DFT results

a-InGaZnO (In:Ga:Zn = 1:1:2), 18 Ga atoms, sample 3, generated by quenching, no defect introduced by r²SCAN (remark: not checked against measurements; a learned potential made the glass) => Ga 1s XPS binding energy shift from the all-Ga average (initial-state approximation, mean of the 13 sites coordinated to 4 O) 0.03 eV, Ga 1s XPS binding energy shift from the all-Ga average (initial-state approximation, mean of the 5 sites coordinated to 5 O) -0.08 eV
low-density a-InGaZnO4 (ρ = 4.75 g/cm³), 24 Ga atoms, sample 6, generated by quenching, no defect introduced by r²SCAN (remark: not checked against measurements; a learned potential made the glass) => Ga 1s XPS binding energy shift from the all-Ga average (initial-state approximation, mean of the 22 sites coordinated to 4 O) 0.02 eV
a-InGaZnO (In:Ga:Zn = 1:4:1), 48 Ga atoms, sample 1, generated by quenching, no defect introduced by r²SCAN (remark: not checked against measurements; a learned potential made the glass) => Ga 1s XPS binding energy shift from the all-Ga average (initial-state approximation, mean of the 30 sites coordinated to 4 O) 0.05 eV, Ga 1s XPS binding energy shift from the all-Ga average (initial-state approximation, mean of the 15 sites coordinated to 5 O) -0.04 eV, Ga 1s XPS binding energy shift from the all-Ga average (initial-state approximation, mean of the 3 sites coordinated to 6 O) -0.31 eV
amorphous GaZnO_x (Ga/Zn = 1/2), 24 Ga atoms, sample 2, generated by quenching, no defect introduced by r²SCAN (remark: not checked against measurements; a learned potential made the glass) => Ga 1s XPS binding energy shift from the all-Ga average (initial-state approximation, mean of the 22 sites coordinated to 4 O) -0.03 eV
a-InGaZnO (In:Ga:Zn = 5:1:6), 6 Ga atoms, sample 3, generated by quenching, no defect introduced by r²SCAN (remark: not checked against measurements; a learned potential made the glass) => Ga 1s XPS binding energy shift from the all-Ga average (initial-state approximation, mean of the 5 sites coordinated to 4 O) -0.01 eV
a-InGaZnO (In:Ga:Zn = 3:1:1), 14 Ga atoms, sample 1, generated by quenching, no defect introduced by r²SCAN (remark: not checked against measurements; a learned potential made the glass) => Ga 1s XPS binding energy shift from the all-Ga average (initial-state approximation, mean of the 6 sites coordinated to 4 O) 0.16 eV, Ga 1s XPS binding energy shift from the all-Ga average (initial-state approximation, mean of the 7 sites coordinated to 5 O) -0.11 eV
amorphous InGaO_x (In/Ga = 1/5), 60 Ga atoms, sample 2, generated by quenching, no defect introduced by r²SCAN (remark: not checked against measurements; a learned potential made the glass) => Ga 1s XPS binding energy shift from the all-Ga average (initial-state approximation, mean of the 34 sites coordinated to 4 O) 0.05 eV, Ga 1s XPS binding energy shift from the all-Ga average (initial-state approximation, mean of the 20 sites coordinated to 5 O) -0.04 eV, Ga 1s XPS binding energy shift from the all-Ga average (initial-state approximation, mean of the 6 sites coordinated to 6 O) -0.12 eV
a-InGaZnO (In:Ga:Zn = 2:3:1), 36 Ga atoms, sample 2, generated by quenching, no defect introduced by r²SCAN (remark: not checked against measurements; a learned potential made the glass) => Ga 1s XPS binding energy shift from the all-Ga average (initial-state approximation, mean of the 23 sites coordinated to 4 O) 0.04 eV, Ga 1s XPS binding energy shift from the all-Ga average (initial-state approximation, mean of the 12 sites coordinated to 5 O) -0.06 eV
amorphous In-Ga-Zn oxide (In:Ga:Zn = 4:1:1), 12 Ga atoms, defect-free, quenched sample 1 by r²SCAN (remark: not checked against measurements; a learned potential made the glass) => Ga 1s XPS binding energy shift from the all-Ga average (initial-state approximation, mean of the 6 sites coordinated to 4 O) -0.01 eV, Ga 1s XPS binding energy shift from the all-Ga average (initial-state approximation, mean of the 6 sites coordinated to 5 O) 0.01 eV